a bilayer of GaSe-type In2SSe (S-In-In-Se from the bottom) on InSe sliding from AbbA BaaB to AbbA CbbC stacking (site order bottom to top, uppercase = anion, coherently strained layers) was studied in HSE06-D3(BJ) on r2SCAN+rVV10 geometries (remark: not checked against measurements), where its change in the electrostatic potential step (vacuum above minus below) equals 28.6 mV and its switchable 2D polarization (half the magnitude of the change in the vertical dipole per area) equals 0.127 pC/m.
Within HSE06-D3(BJ) on r2SCAN+rVV10 geometries, a bilayer of GaSe-type GaInSe2 (Se-Ga-In-Se from the bottom) on SnSe2 sliding from AbC AbbA to AbC BccB stacking (site order bottom to top, uppercase = anion, coherently strained layers) (remark: not checked against measurements) is found to have a change in the electrostatic potential step (vacuum above minus below) of 12.7 mV and a switchable 2D polarization (half the magnitude of the change in the vertical dipole per area) of 0.056 pC/m.